When ThFeC (P42/mmc) is calculated with r²SCAN, the compression modulus is 134 GPa.
We ran r²SCAN on LiMnP (R3̄m) and found that its compression modulus is 54 GPa.
We ran r²SCAN+rVV10 on MnC6O2N10H8 (Aea2) and found that its compression modulus is 32 GPa.
When manganous oxide (P6₃/mmc) is calculated with r²SCAN+U, the compression modulus is 131 GPa. When MnO (Fm-3m) is measured, the bulk modulus is 149 GPa (300 K, adiabatic, isotropic average).
When Sc₂BC₂F (Pnma) is calculated with r²SCAN, the compression modulus is 109 GPa.
We ran r²SCAN on CoPdGe (Cmcm) and found that its compression modulus is 161 GPa.
When Sc₂O₂(SeO₃) (P2₁/c) is calculated with r²SCAN+rVV10, the compression modulus is 96 GPa.
When BaVO₃ (P6₃/mmc) is calculated with r²SCAN, the compression modulus is 150 GPa.
When Fe₃Ni₂₄Ge₅ (Pm3̄m) is calculated with r²SCAN, the compression modulus is 209 GPa.
We ran r²SCAN on Hf3Ta2Al2Si (Cmcm) and found that its compression modulus is 154 GPa.
When KCu₂Ni₂S₃ (P4mm) is calculated with r²SCAN, the compression modulus is 55 GPa.
We ran r²SCAN on Mn2SiO4 (I-42d) and found that its compression modulus is 121 GPa. Experimentally, Mn2SiO4 (Pnma) has a bulk modulus of 129 GPa.
We ran r²SCAN on ScRu₂Ge (Fm3̄m) and found that its compression modulus is 200 GPa.
We ran r²SCAN on bismuth platinate (Fd3̄m) and found that its compression modulus is 199 GPa.
We ran r²SCAN on LiNbMoB₆ (P6̄m2) and found that its compression modulus is 253 GPa.
We ran r²SCAN on Zr₃Ag₂B₄ (R3̄m) and found that its compression modulus is 147 GPa.
When Mn₉Te₂Cl₁₆ (Pnnm) is calculated with r²SCAN+rVV10, the compression modulus is 45 GPa.
When Co₃Ge (Immm) is calculated with r²SCAN, the compression modulus is 187 GPa.
When Nb₃Ru (Pm3̄n) is calculated with r²SCAN, the compression modulus is 218 GPa.
We ran r²SCAN+U+rVV10 on Ni16O15(OH)2 (P-1) and found that its compression modulus is 197 GPa.
When cobaltous fluoride (Pa3̄) is calculated with r²SCAN+U, the compression modulus is 128 GPa. Measurements on CoF2 (P42/mnm) find a bulk modulus of 102 GPa.
We ran r²SCAN on Cs₄OI₂ (I4/mmm) and found that its compression modulus is 11 GPa.
When hP6-tungsten diboride is calculated with r²SCAN, the compression modulus is 323 GPa.
We ran GGA-PBEsol on LiMgSc₅V₂N₈ (P3m1) and found that its compression modulus is 200 GPa.